Simulation summary

1. HfGa2-type TiAl₂: HSEsol average DOS within approximately ±0.4 eV of the Fermi level 0.320 states/eV per atom
2. manganese aluminum (MnAl) (Pm3̄m), manganese-site titanium, sublattice concentration 1/16: r²SCAN+rVV10 average DOS within approximately ±0.4 eV of the Fermi level 0.514 states/eV per atom, spin polarization near the Fermi level -35.54 %, largest on-site spin moment 3.468 Bohr magnetons
3. TiW₂NbSe₈ (P6̄m2), neutral titanium antisite on the tungsten site, simulation box of 36 atoms: HSE average DOS within approximately ±0.4 eV of the Fermi level 0.317 states/eV per atom
4. CoNi3Ge2Si2 (Amm2), Pt substituting for Co, 1 in 4: r²SCAN+rVV10 average DOS within approximately ±0.4 eV of the Fermi level 0.205 states/eV per atom
5. HfV₅ (P2/m): HSE average DOS within approximately ±0.4 eV of the Fermi level 1.088 states/eV per atom
6. Fe₇Co (Pmmm), neutral iron vacancy defect (site 1 of 5), simulation box of 32 atoms: GGA-PBEsol average DOS within approximately ±0.4 eV of the Fermi level 0.933 states/eV per atom, spin polarization near the Fermi level 15.24 %, largest on-site spin moment 2.548 Bohr magnetons
7. AlB3P4 (R3m), S substituting for P (site 3 of 4), 1 in 16: GGA-PBEsol average DOS within approximately ±0.4 eV of the Fermi level 0.149 states/eV per atom
8. Pd₃Sn₄ (P1̄): optB88-vdW average DOS within approximately ±0.4 eV of the Fermi level 0.403 states/eV per atom
9. Pt₉CuSn₂ (P4/mmm), platinum-site gold (site 4 of 4), sublattice concentration 1/18: HSE average DOS within approximately ±0.4 eV of the Fermi level 0.513 states/eV per atom
10. SrRhPF (P4/nmm), rhodium-site iridium, sublattice concentration 1/8: vdW-DF3-opt1 average DOS within approximately ±0.4 eV of the Fermi level 0.461 states/eV per atom
11. Sr₃SbO₆ (R3̄), strontium-site hafnium (site 1 of 2), sublattice concentration 1/12: r²SCAN+SOC average DOS within approximately ±0.4 eV of the Fermi level 0.614 states/eV per atom
12. La₆RuIr₂Rh (R3), neutral rhodium self-interstitial, simulation box of 30 atoms: r²SCAN average DOS within approximately ±0.4 eV of the Fermi level 0.499 states/eV per atom